Computed values

| Crystal | Symmetry | Case | Method | Remark | Calculated band gap [eV] | observed |
|---|---|---|---|---|---|---|
| BaSbBr | Pnma | - | HSE | - | 1.21 | - |
| SnP2Se6 | #146 | - | DD-RSH-CAM with spin-orbit coupling | - | 1.54 | - |
| BaZrB2O6 | #167 | - | HSE | - | 6.04 | - |
| Mn2LiKO4 | #12 | - | r²SCAN+U+rVV10 | - | 2.10 | - |
| SnCdAg2Se4 | #82 | - | HSE | - | 0.88 | - |
| ReNCl4 | I4 | - | GW (G0W0@r²SCAN) | - | 2.24 | - |
| Al2BaO4 | #44 | - | DD-r²SCANH with spin-orbit coupling | - | 7.59 | Al2BaO4 (P63): band gap 5.8 eV (approximate) |
| AcRa2SbO6 | #87 | - | r²SCANh | - | 5.10 | - |
| Cs2P4S11 | #5 | - | HSE | - | 3.42 | - |
| CoScC | #131 | - | r²SCAN | - | 0.00 | - |
| CsBiS2 | P21/c | - | HSE | - | 2.65 | band gap 1.43 eV (β, CsSbS2 type) |
| HfRb2OF4 | #62 | - | DD-r²SCANH with spin-orbit coupling | - | 9.37 | - |
| Y2TlF7 | #65 | - | DD-r²SCANH with spin-orbit coupling | - | 8.46 | - |
| TiLaCsO4 | #129 | - | HSE | - | 3.43 | - |
| RbSm2Ag3Se5 | Cmcm | - | GW (G0W0@r²SCAN) | 4f levels left out | 2.15 | - |
| tetragonal CsN3 | #140 | - | HSE | - | 5.45 | - |
| Dion–Jacobson layered perovskite Nb2LaCsO7 | - | - | r²SCANh | - | 2.91 | - |
| Rh4La13Sb9Te4 | #146 | - | GGA-PBEsol | - | 0.00 | - |
| CdSi2As2 | #141 | - | HSE | - | 0.00 | - |
| K3RbO2 | #129 | - | HSE | - | 3.01 | - |
| TbNbO4 | I41/amd | - | HSE | 4f levels left out | 5.79 | - |
| K2BaO2 | C2/c | - | HSE | - | 2.55 | - |
| TlCaI3 | R-3 | - | HSEsol | - | 4.02 | - |
| Ru8WTi | #38 | spin-paired calculation | r²SCAN | - | 0.00 | - |
| Sr2SbCl | #141 | - | HSEsol | - | 1.36 | - |
| SnBr2 | #176 | - | r²SCAN+rVV10 | - | 2.72 | SnBr2 (Pnma): band gap 3.4 eV |
| NbHf2InO8 | #1 | - | r²SCANh | - | 4.28 | - |
| TiLi2N2 | #15 | - | an optimally tuned hybrid | - | 1.96 | - |
| Th2CN4 | #69 | - | HSE | - | 3.11 | - |
| Ru6UGdC2 | #225 | - | r²SCAN | - | 0.00 | - |
| ReAgO4 | #88 | - | GW (G0W0@r²SCAN) | - | 4.12 | - |
| Au2K7O3I3 | #38 | - | HSE | - | 3.27 | - |